Simulation summary

Within PBEsol, InBiO4 in Cmmm is found to have an E_form of -1.18 eV/atom. Zr3Ti3CoSe2 in P-62m was studied in WC, where its E_form equals -0.81 eV/atom. Within MACE-MPA-0 (machine-learned potential), Au5Zn2Ga2 in C2/m is found to have an E_form of -0.16 eV/atom. Zr2TiVC4 in R3m was studied in vdW-DF2 (remark: doubtful: it includes the strain energy of another functional's geometry), where its E_form equals -0.72 eV/atom.